{"compound": "4H-SiC", "system": "osmium substitutional on silicon (Os_{Si}), 4H polytype, charge 0, on the Si site with 4 C at 1.89 to 1.90 Å, atom: Si with 4 C at 1.86 to 1.89 Å, 3.1 Å from the defect", "method": "r2SCAN ΔSCF", "remark": "such values missed their lab check; the frozen core may make Si's shifts 10 to 20% too large", "Si 2p core-level shift relative to the same site in the perfect crystal [eV]": -0.14, "ΔEB(Si 2p) relative to the perfect-crystal Si site average [eV]": -0.15, "Si 2p initial-state CLS vs. the equivalent site in defect-free bulk [eV]": -0.06, "final-state relaxation contribution to the Si 2p BE shift from the perfect-lattice value at the same site [eV]": -0.08}
{"compound": "vacant O site near the amorphous HfO₂/monolayer MoS₂ interface", "system": "z = 3.0 Å into a-HfO₂ (z = 0 at interface 2), bonding neighbors: 4 Hf", "method": "HISS", "remark": "one site in one model; one charge is only metastable; a nearby site is lower; a lower state of another sort isn't counted; a lower structure may be missing; the same calculation in HSE06 missed its lab check", "ε(+2/+1) − E_VBM (monolayer MoS₂) [eV]": 2.84}
{"compound": "Ni adatom on Ni/Si-terminated δ-Ni2Si(011)", "system": "most stable termination, unreconstructed", "method": "DFT (PBEsol)", "remark": "the same calculation in r2SCAN missed its lab check on pure metals' adatoms; a lower path may exist; may depend on the cell's size; this ideal face wouldn't be stable in equilibrium", "migration barrier across [100] [eV]": 1.15}
{"compound": "amorphous In-Zn oxide (In:Zn = 1:3)", "system": "O atom (bonded to 1 In and 3 Zn; 2.18 Å from the defect) at an O vacancy holding two H (charge 0; as two H on metals; the missing O was bonded to 1 In and 3 Zn; nearest metals In at 2.0 Å, Zn at 2.1 Å, Zn at 2.1 Å, Zn at 2.3 Å and In at 3.3 Å)", "method": "DFT (r2SCAN)", "remark": "such values missed their lab check; a learned potential made the glass", "C_Q (e²qQ/h) of ¹⁷O [MHz]": -1.56, "ηQ": 0.60}
{"compound": "a-InGaZnO₄ (low density, 5.53 g/cc)", "system": "Zn atom (with a share of the trapped electrons; neighbours O at 1.95, 2.23 and 2.27 Å; nearest metal Ga at 2.40 Å; 1.78 Å from the defect) at an O vacancy with one H 2.7 Å away (charge -1; as H on metal; the missing O was bonded to 1 Ga and 2 Zn; the metals nearest to the vacant site are Ga at 1.4 Å, Zn at 1.8 Å, Ga at 2.9 Å, Zn at 3.4 Å and Ga at 3.7 Å)", "method": "HSE06 on r2SCAN geometries", "remark": "such values missed their lab check; a learned potential made the glass; metals trap two of the electrons, and in HSE06 such forms are almost never as stable as charge +1", "⁶⁷Zn NMR quadrupolar coupling parameter C_Q [MHz]": -38.6, "ηQ": 0.12}
{"compound": "beta-Ga2O3", "space_group": "C2/m", "system": "Pb on Ga's site, octahedral Ga site, charge +1, no free-carrier scattering, 1e20 defects/cm³, averaged over directions", "method": "HSE06 (partly with r2SCAN force constants) + T-matrix and Boltzmann transport", "remark": "the same calculation in r2SCAN missed its lab check on dopants that give free carriers; the defect's scattering is probably a little low", "κ_lat at 300 K with the defect modeled as a pure force-constant perturbation [W m⁻¹ K⁻¹]": 15.2}
{"compound": "gaseous GeClI", "system": "name: chloroiodogermylene", "method": "G0W0@ωB97X-D3(BJ)//ωB97X-D3(BJ)", "IE of occupied level 1, numbered from the top with degenerate levels merged [eV]": 9.7, "IE of occupied level 2, numbered from the top with degenerate levels merged [eV]": 10.0, "IE of occupied level 3, numbered from the top with degenerate levels merged [eV]": 10.2, "IE of occupied level 4, numbered from the top with degenerate levels merged [eV]": 12.3, "IE of occupied level 5, numbered from the top with degenerate levels merged [eV]": 12.7, "IE of occupied level 6, numbered from the top with degenerate levels merged [eV]": 16.7}
{"compound": "amorphous gallium-zinc oxide (1:5 Ga:Zn)", "system": "Zn atom (bonded to 4 O; 3.90 Å from the defect) at an O vacancy holding one H (charge +1; as H on metal; the missing O was bonded to 1 Ga and 3 Zn; nearest metals Zn at 1.9 Å, Ga at 2.0 Å, Zn at 2.0 Å, Zn at 2.4 Å and Zn at 3.1 Å)", "method": "LAK on r2SCAN geometries", "remark": "such values missed their lab check; a learned potential made the glass", "⁶⁷Zn NMR quadrupolar coupling parameter C_Q [MHz]": 21.6}
{"compound": "zinc blende GeSi", "space_group": "F4̄3m, #216", "system": "cobalt substitutional on silicon (Co_{Si}), modeled as ordered, uncharged defects at 1E20/cm³, 1 unpaired e⁻ each", "method": "r2SCAN + T-matrix and Boltzmann transport", "remark": "this method missed its lab check; leaves out scattering by the defect's spin or reorientation; rough, as its electronic state depends on the k-points; the real, disordered material conducts heat much less well", "κL (300 K, defect mass perturbation only) [W m⁻¹ K⁻¹]": 104, "κ_lat at 300 K with the defect modeled as a pure force-constant perturbation [W m⁻¹ K⁻¹]": 32.2}
{"compound": "single interstitial Y atom in a-Ni₅₀Ta₅₀", "system": "optimized from starting points in the largest free-volume pockets, avg. over sites", "method": "RPBE on r2SCAN geometries", "remark": "not checked against measurements; a learned potential made the glass; other atoms move most in some hops", "solution energy at the saddle point of the lowest-barrier hop, relative to bulk Y [eV]": 3.28}
{"compound": "*CCHCHCHCHC + *O → *CCHCHCHCC + *OH on Ir(100)", "method": "optB88-vdW//rev-vdW-DF2", "remark": "the same calculation in rev-vdW-DF2 missed its lab check", "activation energy Ea (reference: reactants adsorbed separately) [eV]": 1.19}
{"compound": "shorted thin-film capacitor of wurtzite-structured ZnO(0001) with N-terminated ZrN(111) as top and bottom electrodes", "system": "8-cation-layer monodomain film, abrupt interfaces, NaCl-type ZrN strained to match", "method": "HSE06 band edges on the r2SCAN+rVV10 line-up", "remark": "this method missed its lab check; carriers spilled into the film in r2SCAN+rVV10, so barriers and fields reflect a pinned band edge, not the interface", "electron injection barrier at the electrode from which the polarization points away [eV]": 1.85, "n-type SBH (polarization into the interface) [eV]": 0.41, "hole injection barrier at the electrode from which the polarization points away [eV]": 0.71, "hole SBH at the interface on the head side of the polarization vector [eV]": 2.15}